Simulation summary

Within r2SCAN+rVV10, P-31c Ti6O(0001) on Fm-3m PtSn2(111) is found to have an ideal work of separation of 2.65 J m⁻², a minimum distance across the interface d_min of 2.60 Å and a contact potential difference (CPD) of 0.12 eV.
Ge(111) contacted by Nb6C5 was studied in r2SCAN, where its areal energy density of the interface equals 0.94 J m⁻².
Within r2SCAN+rVV10 with HSE06 band edges, the cubic PbSe(110)/trigonal SiO2(01-11) interface is found to have a valence-band offset (PbSe minus SiO2) of 3.65 eV.
Fm-3m Au(110) on Pnma LaScO3(001) was studied in r2SCAN+rVV10 with HSE06 band edges (remark: this method failed a lab check: a barrier's change between two metals on one substrate), where its n-type barrier height equals 3.44 eV and its p-type barrier height equals 2.40 eV.